Calculated properties

formula, system, theory, remark, result
fluorine–lead neutral-atom pair in isolation, "lowest electronic state found, relative to the separate atoms", scalar-relativistic ωB97M-V, not checked against measurements, interaction energy (0.6 Å apart) 645.4 eV; interaction energy (0.7 Å apart) 377.2 eV; interaction energy (0.8 Å apart) 229.2 eV
tin–mercury neutral-atom pair in isolation, "lowest electronic state found, relative to the separate atoms", scalar-relativistic LDA, not checked against measurements, interaction energy (2.6 Å apart) -0.907 eV
helium–neon neutral-atom pair in isolation, "lowest electronic state found, relative to the separate atoms", scalar-relativistic MP2, the same calculation in r2SCAN missed its lab check on noble gases' repulsion below 80 eV, interaction energy (1.2 Å apart) 4.499 eV; interaction energy (1.3 Å apart) 2.930 eV; interaction energy (1.4 Å apart) 1.899 eV; interaction energy (1.5 Å apart) 1.226 eV; interaction energy (1.6 Å apart) 0.788 eV; interaction energy (1.8 Å apart) 0.320 eV
cobalt–palladium neutral-atom pair in isolation, "lowest electronic state found, relative to the separate atoms", scalar-relativistic ωB97M-V, not checked against measurements, interaction energy (1.3 Å apart) 29.46 eV; interaction energy (1.4 Å apart) 18.37 eV; interaction energy (1.5 Å apart) 11.04 eV; interaction energy (1.6 Å apart) 6.363 eV; interaction energy (1.8 Å apart) 1.381 eV; interaction energy (2 Å apart) -0.623 eV